formula; symmetry; system; functional; remark; result
gaseous GaFI2⁻; -; doublet, anion of: fluorodiiodogallium; ωB97X-D3(BJ); -; "Ga–F interatomic distance 1.813 Å; central atom–ligand distance d(Ga–I) 2.611 Å; angle F-Ga-I 106 degrees; θ(I–Ga–I) 110 degrees"
wolfram (W); Im-3m, cubic; Fe_W at the 1/2⟨111⟩ edge dislocation, slip vector 1/2⟨111⟩ on (110), line sense along ⟨112⟩, one defect per 7.7 Å of dislocation length; DFT-PBEsol; -; "shortest bond length of Fe at the dislocation core 2.4 Å; q_Löwdin(Fe) at the dislocation core 0.33 e; core-centre distance of the minimum-energy site 1.1 Å; ΔV/V (Voronoi) of its most favorable site in the clean core -2.8 %"
substitutional tungsten (W_In) with additional hydrogen near the a-HfO2/a-In3GaZn2O8 heterointerface; -; 6.6 Å from interface 1 on the amorphous In3GaZn2O8 side; HISS; "one site in one model; the glass itself may hold the carrier; the same calculation in HSE06 missed its lab check"; thermodynamic transition level ε(+4/+3) relative to the valence band maximum of amorphous In3GaZn2O8 2.62 eV
otherwise Cl-saturated Si(001)(2×1); -; reaction GeH3C4H9(g) → GeH2C4H9* + H* (dissociative adsorption) at the two atoms of one dimer (bare Si and bare Si), A = 2.36 nm² per surface cell; RPBE//r2SCAN+rVV10; not checked against measurements; "E_ads before reaction (negative = bound) 0.15 eV; reaction energy with the separated reactants as the zero of energy, to the product -1.29 eV; product energy referenced to the separated reactants, at the energetically preferred site found -1.65 eV"
zincblende SiGe; -; silicon vacancy adjacent to the fluorine interstitial, chemically ordered alloy, total spin moment of 1 μ_B in the 0 charge state and 2 μ_B in the -1 charge state; DFT-HSE06; "the same atoms are lower as another defect; the spin is unsure"; "trap level Et − Ev (-/0) 0.62 eV; trap depth Ec − Et (-/0) 0.47 eV"
gaseous B(CF3)2⁻; -; triplet, anion of: bis(trifluoromethyl)boron; ωB97M-V//ωB97X-D3(BJ); a ground state's spin is unsure; ΔE_elec(singlet − triplet) 0.00 eV
IrAl(110), Al/Ir-terminated: cyclo[CCCH2CHCCCHCH]* → cyclo[CCCHCHCCCHCH]* + H*; -; -; harmonic transition-state theory on r2SCAN+rVV10//rev-vdW-DF2; the same calculation in rev-vdW-DF2 missed its lab check on barriers; "lg(k_fwd/s⁻¹) at 200 °C 3.1; lg(k_fwd/s⁻¹) at 300 °C 4.9; lg(k_fwd/s⁻¹) at 400 °C 6.1; 300 °C reverse rate constant per site at unit coverages, log10(k/s⁻¹) 1.7"
Al; Fm-3m; Cd on Al's site at the intrinsic stacking fault on (111); PBEsol on rescaled r2SCAN geometries (VASP); not checked against measurements; E_seg at the site nearest the fault plane, negative for binding -0.020 eV